Simulation summary

r2SCAN predicts that TbNiSn (Pnma, no. 62) has an incompressibility of 97 GPa. r2SCAN predicts that RuRh2Pt6 (C2/m) has an incompressibility of 259 GPa. r2SCAN gives CaPtIn2 (Cmcm, no. 63) an incompressibility of 75 GPa. r²SCAN+rVV10 predicts that Ag2ZnSiTe4 (I-42m) has an incompressibility of 50 GPa. r2SCAN gives LaY3S4 (Cmmm, no. 65) an incompressibility of 95 GPa. r²SCAN+rVV10 gives C14H12CuN6NiO2 (C2/c, no. 15) an incompressibility of 28 GPa. r2SCAN gives SrMg5Ga2 (Immm) an incompressibility of 41 GPa. r2SCAN predicts that Ag5Au4 (I4/mmm) has an incompressibility of 125 GPa.